CsYIn2Br3Cl3 (P1) by HISS => calculated band gap E_g 4.4 eV